Simulation summary

GGA-PBEsol predicts that Ti$_3$Mo$_5$ (C2/m) has a density of states within about 0.2 eV of the Fermi level of 1.056 states/eV per atom, a shear modulus (Hill average) of 62.06 GPa, a Young's modulus (Hill average) of 169.5 GPa, a Poisson's ratio (Hill average) of 0.366, a longitudinal speed of sound in a polycrystal of 5.894 km/s and a transverse speed of sound in a polycrystal of 2.713 km/s. HSE06 predicts that a (10-10) film of Ca$_2$Pd$_4$InSn (thickness ~8 Å, Mg replacing the outermost Ca atoms) has a work function of 3.8 eV. GGA-PBEsol predicts that AlGeP (P3m1) has a mean electron effective mass of 0.34 electron masses. HISS gives the (010) surface of Ti2CoNiSi2 (Pmc21) (20.7 Å film) a density of states within about 0.2 eV of the Fermi level of 0.389 states/eV per atom.